r2SCAN+U run on VSr3Si2O8 [No. 164] finished: me* = 0.46 m_e
DFT (r2SCAN) run on Sn3Ga4Sr11 [No. 225] finished: volume dependence of the magnetic moment, ∂ln m/∂ln V = 0.29, bulk modulus (K) = 29.9 GPa
DFT (r2SCAN) run on Sc4GeSbSe2 [No. 10] finished: reflectance (λ = 450 nm) = 37 %, reflectance (λ = 550 nm) = 41 %, reflectance (λ = 633 nm) = 42 %, reflectance (λ = 650 nm) = 42 %
DFT (r2SCAN) run on Al5Mn2Zr [No. 139] finished: theoretical band-gap energy = 0.00 eV
r2SCAN+U+rVV10 run on Rb3Ag2CrCl9 [P-3m1] finished: net magnetization = 0.27 μB/atom
DFT (r2SCAN) run on InLa3Si [No. 42] finished: saturation magnetization = 0.059 T, electron spin polarisation at εF = 28 %
DFT (r2SCAN) run on Zn2Y2Se [No. 166] finished: reflectance (λ = 450 nm) = 34 %, reflectance (λ = 550 nm) = 38 %, reflectance (λ = 633 nm) = 49 %, reflectance (λ = 650 nm) = 51 %
DFT (r2SCAN) run on CaFeOS [P63mc] finished: electron effective mass for density of states calculations = 2.1 m_e, CB effective density of states at room temperature = 7.5e+19 cm^-3, energy of the next same-spin conduction band above the lowest conduction band = 0.00 eV, mh = 8.4 m_e, mh* (DOS) = 6.9 m_e, effective valence band density of states (300 K) = 4.5e+20 cm^-3
DFT (r2SCAN) run on Pt3CuNa4O8 [No. 12] finished: theoretical band-gap energy = 0.89 eV
DFT (r2SCAN) run on Zn8Ni4Hf [No. 139] finished: plasma energy ħω_p = 4.33 eV, r.m.s. Fermi speed = 4.33 ×10⁵ m/s, ρ0λ product = 12.2 ×10⁻¹⁶ Ω m², minimum plasma energy ħω_p = 3.72 eV, maximum Drude plasma frequency = 4.60 eV, product of bulk resistivity and mean free path (ρ0λ) along the optimal axis = 11.1 ×10⁻¹⁶ Ω m²
DFT (r2SCAN) run on Ta4BC [No. 10] finished: cell volume per atom = 14.2 Å3/atom
hybrid DFT (HSE06) run on Sn2BaCs2Se4 [No. 12] finished: theoretical lowest direct bandgap = 1.31 eV, theoretical E_gap with SO coupling = 1.18 eV, theoretical Eg^dir (with SOC) = 1.28 eV